Al on Zn's site next to N on O's site in wurtzite ZnO in P63mc (in its lowest form at each charge) was studied in r2SCAN (remark: not checked against measurements), where its lowest principal value of the force dipole tensor at defect charge q = 0 (positive when it dilates the crystal) equals -3.1 eV, its second-largest principal component of the elastic dipole tensor for charge state 0 (positive if the defect expands the lattice) equals -3.1 eV and its P1 in the 0 charge state (elastic dipole principal values ordered P1 ≥ P2 ≥ P3, positive for dilatation of the crystal) equals -2.9 eV.

Si-Si scission of Si(NH2)3-SiH3 by HF2⁻, aqueous phase, Si-rich SiN_x cluster model (with 3 extra explicit water molecules and 1 M etchant, via an associative route) was studied in r2SCAN-D4/SMD//B3LYP-D4 (remark: this method missed its lab check), where its G_rel of the reactant complex (RC) at 25 °C, with the infinitely separated reactants set to zero equals 15.0 kJ/mol, its ΔG_TS1 relative to the sum of the isolated reactants (Si–F bond making, T = 25 °C) equals 24.3 kJ/mol, its relative free energy ΔG of the adduct IM1 at 25 °C (separated reactants taken as zero) equals -28.4 kJ/mol, its ΔG_TS2 relative to the free reactants (Si-F bond forming, T = 25 °C) equals 35.9 kJ/mol, its Gibbs free energy of the second intermediate (adduct) relative to the separated reactants at 25 °C equals -3.8 kJ/mol and its free energy of the third TS referenced to infinitely separated reactants (Si–Si breaks) at 25 °C equals 25.6 kJ/mol.

the tetragonal polymorph of HfO2 (P42/nmc) with 12.5% of its cations replaced by La, one cation plane normal to the polar phase's b axis being filled before the adjacent one is started, and 3.12% of its O sites left vacant to balance the charge (no external stress, supercell composition Hf28La4O62) was studied in r2SCAN+rVV10 (remark: the tetragonal cell is distorted, and is tetragonal only on average), where its cell volume normalised by the number of cation sites equals 34.13 Å³.

a regular Si-O bond near the interface of amorphous SiO2 on β-Ga2O3(-201) (1.7 Å into the amorphous SiO2 from interface 1, total charge 0, reaction: Si-O + H2 → Si-H + H-O) was studied in r2SCAN (remark: one path at one site in one model; the bonds that change differ from those named; an end point may not be fully relaxed; more than one step, with one saddle converged; the reactants have a lower arrangement; not checked against measurements), where its forward activation energy equals 1.18 eV.

Within r2SCAN, a Ga atom (bonded to 4 O at 1.83 to 1.86 Å) (the 2nd highest in coupling of 3 such) in amorphous In-Ga oxide (In:Ga = 1:5) (defect-free, quenched sample 3) (remark: such values missed their lab check; a learned potential made the glass) is found to have a NQCC C_Q for Ga-71 of 13.2 MHz and a quadrupolar asymmetry parameter ηQ of 0.81.

Within ωB97M-V//r2SCAN+rVV10, the ligand transfer F* + SiHCl(CH3)2 → Cl* + SiHF(CH3)2, which hands Cl to a top Al atom (originally bonded to 5 F) on alpha-AlF3(11-20) (1.39 nm² supercell) (remark: r2SCAN+rVV10 missed its lab check on barriers; a lower path may exist; a more strongly bound state lies off this path; the ligand ends on another atom) is found to have a largest cumulative energy rise from any state to a later one on the reaction and desorption pathway of 0.89 eV.

Within rev-vdW-DF2, the reaction Rh(CH2CHCH2)(CO)2* → Rh(CH2CHCH2)(CO)* + CO* on Rh(111) precovered with 6.0 NH per nm² (1.01 nm² cell) (remark: this method missed its lab check on clean surfaces' barriers; the layer rearranges into a higher form than its reference, and a lower one may exist) is found to have a forward barrier Ea,fwd, referenced to the adsorbed reactant of 0.14 eV, a transition-state energy referenced to the vapour-phase reactant of -2.24 eV and a change in apparent activation energy relative to the clean surface, both measured from the gas phase of 0.77 eV.

Within r2SCAN on HSE06 geometries, a magnesium–carbon defect pair (MgAl–CN) in wurtzite aluminum nitride in P6_3mc, #186 (charge 0, spin 1, about Cs symmetry, nucleus: Al with 3 N at 1.86 to 1.90 Å and 1 C at 1.95 Å, 1.95 Å from the atom with the most spin) (remark: the ground state is unsure) is found to have an aluminum-27 nuclear quadrupole coupling eQV_zz/h of 3.94 MHz and a local spin population from Voronoi analysis of 0.002 electrons.

the transition state of the gas-phase ligand exchange Mo(CH3)F5 + Al(CH3)3 → Mo(CH3)2F4 + Al(CH3)2F (singlet path) was studied in ωB97X-V, where its r_Al–F (forming bond) equals 1.94 angstrom and its Mayer's bond order for the nascent aluminum-fluorine bond equals 0.34.

Within r2SCAN on r2SCAN+rVV10 geometries, a surface Al atom (bonded to 9 Al, and to O of the adsorbate; level with the adsorbate-free surface's top heavy atom; one of 2 alike) beside reacted NO (split into N (on Al) and O (on Al)) on uncovered (111) face of aluminum (surface coverage 0.91 nm⁻²) (remark: other products may be lower) is found to have a Bader atomic charge q(Al) in the electronic ground state of 0.64 e and a Bader charge on Al in the core-hole state, including the charge of the hole of -0.56 e.

An O atom (neighbours In at 2.06 Å (which has 4 O), In at 2.06 Å (5 O), In at 2.12 Å (6 O)) in amorphous indium gallium oxide with an atomic In:Ga ratio of 2:1 (pristine, quenched model 7, 1 eV broadening, energies calibrated against the measured ZnO peak) was studied in r2SCAN with a full core hole (remark: such values missed their lab check; a learned potential made the glass), where its O K-edge absorption threshold (taken at a cross-section of 0.25 Mb) equals 531.28 eV, its intensity-weighted mean energy of the O K-edge absorption (528–548 eV) equals 538.44 eV, its 1st peak energy in O K-XANES (of 4 peaks) equals 532.5 eV, its E_peak (O K-edge XAS, 2nd of 4 peaks) equals 535.3 eV, its energy position of peak 3 of 4 in the O K-edge absorption spectrum equals 537.9 eV and its location of the 4th of 4 maxima in the O K-edge absorption cross-section equals 545.8 eV.

a Ga vacancy near the SiO2/Al0.25Ga0.75N interface, polar faces (d = 5.8 Å from interface 1 on the Al0.25Ga0.75N side, metal-polar Al0.25Ga0.75N (0001) contacting SiO2, 4×N coordination) was studied in HSE06 (remark: one site in one model; a metastable level; the defect moves or rebonds away from this site; a broken-symmetry spin state; this method missed its lab check), where its trap energy ET − EV for the +2/+1 transition, with respect to the Al0.25Ga0.75N valence band equals 0.84 eV, its EC − Et (+2/+1, Al0.25Ga0.75N) equals 2.88 eV, its defect level (+2/+1) above EV of a-SiO2 equals 1.73 eV and its trap level (+2/+1) below EC of a-SiO2 equals 5.74 eV.

A freestanding 1.78-nm-thick (10-11)-oriented thin film of hexagonal Ti (titanium) in P6_3/mmc, #194 (conduction along [1-210] at 300 K, 16 layers of atoms, each face ending in Ti and cut 0.37 Å above the layer beneath) was studied in r2SCAN (remark: not checked against measurements; magnetic here, unlike the bulk, perhaps spuriously; functionals differ widely on its moments), where its Sharvin conductance per width GSh/W at a Fermi-level offset of -0.2 eV equals 13.9 G₀/nm, its Sharvin conductance per width GSh/W at a Fermi-level offset of -0.1 eV equals 12.4 G₀/nm, its Sharvin conductance per width GSh/W at a Fermi-level offset of +0.1 eV equals 12.0 G₀/nm and its Sharvin conductance per width GSh/W at a Fermi-level offset of +0.2 eV equals 14.7 G₀/nm.

Within r2SCAN, a freestanding [100]-oriented nanowire, 0.63 nm in diameter, of orthorhombic AlCu3 in Pmmn, #59 (11 atoms per axial period (Al3Cu8), b longer than a, at 300 K, conduction along the wire axis) (remark: not checked against measurements) is found to have a conductance in the ballistic limit (Fermi energy shifted by -0.2 eV) of 3.95 G₀, a conductance in the ballistic limit (Fermi energy shifted by -0.1 eV) of 3.95 G₀, a conductance in the ballistic limit (Fermi energy shifted by +0.1 eV) of 4.92 G₀ and a conductance in the ballistic limit (Fermi energy shifted by +0.2 eV) of 4.46 G₀.

Within r2SCAN with a full core hole, an O atom (neighbours Zn at 1.89 Å (which has 4 O), Ga at 1.90 Å (5 O), Zn at 1.94 Å (4 O); 3.5 Å from the defect) at an O vacancy (charge 0; the missing O was bonded to 1 Ga and 3 Zn; nearest metals Zn at 1.6 Å, Ga at 1.6 Å, Zn at 2.4 Å, Zn at 2.4 Å and Ga at 3.2 Å) in amorphous Ga-Zn oxide (Ga:Zn = 1:5) (1 eV broadening, energy scale calibrated to ZnO's measured peak) (remark: not checked against measurements; a learned potential made the glass) is found to have an oxygen K-edge photoabsorption cross section at peak 1 of 4 of 0.89 Mb, an O K-edge absorption cross section at the 2nd of 4 peaks of 0.86 Mb, an O K-edge absorption cross section at the 3rd of 4 peaks of 0.46 Mb and a maximum cross-section of the 4th of 4 peaks in the O K-edge absorption spectrum of 0.42 Mb.

An interstitial boron atom (B_i) in cubic VC (vanadium carbide) in Fm-3m, #225 (most favorable position, B surrounded by 4 C and 4 V atoms, supplied by B2H6 decomposition with H2 evolution) was studied in r2SCAN (remark: not checked against measurements; run without spin, though r2SCAN would give the crystal moments), where its dissolution energy neglecting zero-point vibrations equals 1.90 eV and its heat of solution with zero-point correction equals 1.59 eV.

A scandium–arsenic defect pair (ScSi–AsSi) in 4H-silicon carbide in P6_3mc, #186 (hk configuration on Si sites, total magnetic moment 1 μ_B for q = +1 and 0 μ_B for q = 0) was studied in HSE06 (remark: such values missed their lab check), where its free-to-bound emission linewidth at 0 K (electron capture in charge state +1) equals 0.40 eV.

Within DD-r2SCAN, a magnesium–carbon defect pair (MgSi–CO) in alpha-quartz silica (energetically preferred configuration in each charge state) (remark: the spin is unsure; depends on the cell's size; its two charges lie on unlike sites or axes; not checked against measurements) is found to have a pressure coefficient of the energy separation from the VBM up to the (0/-1) level of 60 meV/GPa and a ∂(E_CBM − ε(0/-1))/∂P of 69 meV/GPa.

the reactant complex of the gas-phase abstraction Ru(dmbd)(CO)3 + Br → Ru(CH3C(CH2)C(CH2)CH2)(CO)3 + HBr (doublet; dmbd: 2,3-dimethylbutadiene) was studied in r2SCAN-D4//ωB97X-D3(BJ) (remark: not checked against measurements), where its 298 K enthalpy referenced to the isolated reactants equals -96.9 kJ/mol.

Within HSE06, an added O atom (bonded to 1 Al at 1.77 Å and 2 Ga at 1.97 to 2.01 Å; 0.8 Å into the amorphous InGa3Zn2O8 from the interface) at interstitial O (charge -2; 0.8 Å into the amorphous InGa3Zn2O8 from the interface) in a stack of amorphous InGa3Zn2O8 capped with amorphous Al2O3 (remark: one small model of the interface; includes a wider rearrangement of the stack; atoms move off their sites) is found to have an O IAO charge (ground state) of -0.84 e.

Within PBEsol, step B, running along a close-packed row and exposing a triangular microfacet, on the titanium-terminated (111) surface of cubic TiN (titanium nitride) in Fm-3m, #225 ((553) vicinal, 11.2 Å terraces, step height 1 layer, no reconstruction, 2nd-lowest-energy edge termination (PBEsol, midpoint μ), min. CN = 2 at Ti, N deficit 0.33 atoms/period vs bulk + terraces) (remark: the same calculation in r2SCAN+rVV10 missed its lab check; the unreconstructed terrace may be unstable against steps) is found to have a step formation energy per period at chemical potentials midway between the elemental limits of 835 meV, a ledge energy per unit length at the centre of the chemical potential window set by the pure elements of 280.4 meV/Å, a titanium-rich step-edge formation energy per repeat (μ_Ti at its pure-element value) of 187 meV and a nitrogen-rich step-edge formation energy per repeat (μ_N at its pure-element value) of 1483 meV.

Within harmonic transition-state theory on optB88-vdW//rev-vdW-DF2, the reaction HfCpCl* → Hf(Cp)* + Cl* on Si-terminated HfSi(210) (axes b < c < a) (remark: the same calculation in rev-vdW-DF2 missed its lab check on barriers) is found to have a log10 kf(200 °C) in s⁻¹ of 0.2, a log10 kf(300 °C) in s⁻¹ of 2.5 and a log10 kf(400 °C) in s⁻¹ of 4.2.

Within PBEsol, the band of the Mo-N stretch of N bonded to two C and Mo (mixed with the skeletal bend at C bonded to three C and N; the lower in wavenumber of 2 such; one mode per cell) at the reacting site after the step N-H* + Mo(NtBu)2(NMe2)2 → N-Mo(NtBu)2(NMe2)* + HNMe2 on β-Si3N4(0001) with 6.0 NH2 and 6.0 NH per nm² (1.5 nm² cell) (remark: not checked against measurements; the product may have lower forms; less sure, as it couples to atoms that were held) is found to have an absolute IR intensity A per cell (E-field perpendicular to the surface) of 0.8 km/mol.

Within HSE06, migration of the titanium interstitial in α-beryllium oxide (path: the lowest for long-range travel within one plane, charge +2) (remark: not checked against measurements) is found to have a migration barrier Em of 1.13 eV and a migration volume (positive if pressure raises the barrier) of -0.5 Å³.